{"compound": "Cu₃Sc₂Sb₃", "space_group": "Imm2, No. 44", "method": "r²SCAN", "shear modulus μ [GPa]": 49, "modulus of elasticity [GPa]": 122}
{"compound": "LiTi3C2O2", "space_group": "R-3m", "method": "r²SCAN", "shear modulus μ [GPa]": 129, "modulus of elasticity [GPa]": 314}
{"compound": "PbSr₃SeS₃", "space_group": "Pm-3m, No. 221", "method": "r2SCAN+rVV10", "shear modulus μ [GPa]": 32, "modulus of elasticity [GPa]": 81}
{"compound": "MnMgF₄", "space_group": "P2₁/c, No. 14", "method": "r2SCAN+U", "shear modulus μ [GPa]": 40, "modulus of elasticity [GPa]": 105}
{"compound": "TiZrSi", "space_group": "P-62m, No. 189", "method": "r²SCAN", "shear modulus μ [GPa]": 89, "modulus of elasticity [GPa]": 222}
{"compound": "SnGeTe₂", "space_group": "R3m, No. 160", "method": "r2SCAN+rVV10", "shear modulus μ [GPa]": 18, "modulus of elasticity [GPa]": 43}
{"compound": "SiB₄O₈", "space_group": "C2, No. 5", "method": "r²SCAN", "shear modulus μ [GPa]": 148, "modulus of elasticity [GPa]": 352}
{"compound": "Li₂RbI₃", "space_group": "Pmn2₁, No. 31", "method": "r2SCAN+rVV10", "shear modulus μ [GPa]": 4, "modulus of elasticity [GPa]": 11}
{"compound": "MoTiSi₄", "space_group": "Cccm, No. 66", "method": "GGA-PBEsol", "shear modulus μ [GPa]": 133, "modulus of elasticity [GPa]": 322}
{"compound": "SnBeCu₂S₄", "space_group": "I-42m, No. 121", "method": "r²SCAN", "shear modulus μ [GPa]": 37, "modulus of elasticity [GPa]": 97}
{"compound": "Ti₂GeO₆", "space_group": "Pbcn, No. 60", "method": "r²SCAN", "shear modulus μ [GPa]": 110, "modulus of elasticity [GPa]": 286}
{"compound": "BiIr₂RhTiHf₂Sb₂", "space_group": "I-4m2, No. 119", "method": "r²SCAN", "shear modulus μ [GPa]": 66, "modulus of elasticity [GPa]": 173}
{"compound": "MnPo₇O₁₆", "space_group": "C2, No. 5", "method": "r²SCAN", "shear modulus μ [GPa]": 48, "modulus of elasticity [GPa]": 112}
{"compound": "BiNaCs", "space_group": "I4/mmm, No. 139", "method": "r²SCAN", "shear modulus μ [GPa]": 6, "modulus of elasticity [GPa]": 16}
{"compound": "Bi2TeSe2", "space_group": "P-3m1", "method": "r²SCAN", "shear modulus μ [GPa]": 12, "modulus of elasticity [GPa]": 31}
{"compound": "Ga₁₁Cd₃Ag₃Te₂₀", "space_group": "R3, No. 146", "method": "r2SCAN+rVV10", "shear modulus μ [GPa]": 17, "modulus of elasticity [GPa]": 44}
{"compound": "La₂Tl₂GeSiO₈", "space_group": "P2₁, No. 4", "method": "r²SCAN", "shear modulus μ [GPa]": 45, "modulus of elasticity [GPa]": 118}
{"compound": "Hf3O", "space_group": "P-31m", "method": "GGA-PBEsol", "shear modulus μ [GPa]": 91, "modulus of elasticity [GPa]": 230}
{"compound": "SnGeO₄", "space_group": "I4₁md, No. 109", "method": "r²SCAN", "shear modulus μ [GPa]": 107, "modulus of elasticity [GPa]": 277}
{"compound": "Sc₂Ba₃O₆", "space_group": "I4/mmm, No. 139", "method": "r²SCAN", "shear modulus μ [GPa]": 49, "modulus of elasticity [GPa]": 126}
{"compound": "Zn₂SiS₂", "space_group": "R3m, No. 160", "method": "r²SCAN", "shear modulus μ [GPa]": 41, "modulus of elasticity [GPa]": 105}
{"compound": "Ni₃MgO₇", "space_group": "R-3, No. 148", "method": "r2SCAN+U", "shear modulus μ [GPa]": 35, "modulus of elasticity [GPa]": 95}
{"compound": "B20 cobalt monosilicide", "space_group": "P2₁3, No. 198", "method": "r²SCAN", "shear modulus μ [GPa]": 132, "modulus of elasticity [GPa]": 337}
{"compound": "TaCuCs₂Se₄", "space_group": "Fddd, No. 70", "method": "r²SCAN", "shear modulus μ [GPa]": 7, "modulus of elasticity [GPa]": 19}